- YRhSi [P2_1/c, no. 14]: r2SCAN V/N 18.5 Å³ per atom